Computed values

Calculations on 4Hb-TaSe2 (space group P63/mmc) with vdW-DF3-opt1 yield a DOS near EF (about ±0.4 eV) of 0.549 states/eV per atom.

Calculations on a neutral Mo-on-Ag antisite in a sheet of Ag2MoBr6 (36-atom cell) with hybrid DFT (HSE06) yield a DOS near EF (about ±0.4 eV) of 0.249 states/eV per atom, a spin polarisation of the electronic states near the Fermi level of 82.29 %, a net spin magnetization integrated over the cell of 13 μ_B and a highest spin moment of any atom of 2.472 μ_B.